Calculated properties

Task: estimate the HSE06 result for AuLiNa2Se2 [Ibam].
Answer: calculated minimum direct energy gap 3.53 eV

Task: estimate the r²SCAN result for Nb4KO6 [P4/mmm].
Answer: Drude plasma frequency calculated with r2SCAN 3.48 eV, line resistivity at 8 nm linewidth and 300 K (square cross-section, r2SCAN) 63.8 μΩ·cm, phonon-limited resistivity at 77 K from the Ziman formula (r2SCAN) 6.48 μΩ·cm, temperature coefficient of resistivity (TCR) due to electron-phonon scattering at 300 K, calculated with r2SCAN 0.395 % per K, electron transport lifetime τtr at 300 K (Drude model, r2SCAN) 7.4 fs and ρ_max/ρ_min over crystal directions 1.04

Q: What does r²SCAN give for Pb2HgBr6 [P-1]?
A: The effective hole mass mh* along the direction of largest mass is 4.81 mₑ, the VB1–VB2 splitting at the VBM is 0.41 eV, the closest approach in energy of the next band to the lowest conduction band in the vicinity of the CBM is 0.72 eV, the minimum energy spacing between the highest and second-highest valence bands near the band edge is 0.21 eV, the average effective mass of the heavier carrier (r2SCAN) is 1.35 mₑ and the r2SCAN ratio of the larger to the smaller of the average electron and hole effective masses is 1.24.

Q: What does r2SCAN+rVV10 give for AgNaTe [Pnma]?
A: The ρ is 5.80 g/cm³, the energy relative to competing phases is -31 meV per atom and the cohesive energy per atom is 2.90 eV/atom.